DFT results

Formula & Space group & System & Theory & Wire-grid extinction ratio at 193 nm [dB] & Wire-grid transmittance at 193 nm [%] \\
\hline
Si2BAs & I-42d & - & Meep, on r²SCAN+rVV10 with the gap of HSE06 & 24.0 & 42 \\
half-Heusler MgCuBi & - & - & Meep, on r²SCAN & 9.0 & 27 \\
HfTi$_2$N$_4$ & Cmcm & - & Meep, on r²SCAN & 30.4 & 26 \\
NaCu3Te2 & R-3m & - & Meep, on r²SCAN with the gap of HSE06 & 23.4 & 31 \\
AgReF$_6$ & R$\bar{3}$ & - & Meep, on r²SCAN with the gap of HSE06 & 4.2 & 75 \\
K$_4$CdAs$_2$ & R$\bar{3}$m & - & Meep, on r²SCAN with the gap of HSE06 & 8.5 & 21 \\
PbBi$_2$Se$_4$ & R$\bar{3}$m & - & Meep, on r²SCAN with the gap of HSE06 & 6.5 & 21 \\
Ti$_6$VO$_{12}$ & R$\bar{3}$ & gap: HSE06, wavelength: 193, period: 80, width: 24, height: 150 & Meep, on r²SCAN & 55.5 & 32 \\
Sc2BiO & P4/nmm & - & Meep, on r²SCAN & 15.1 & 27 \\
La$_2$PdCu & Amm2 & - & Meep, on r²SCAN & 10.0 & 24 \\
YMgIn & P$\bar{6}$2m & - & Meep, on r²SCAN & 9.1 & 27 \\
LaCu2In2 & C2/m & gap: HSE06, wavelength: 193, period: 100, width: 30, height: 150 & Meep, on PBEsol & 10.3 & 26 \\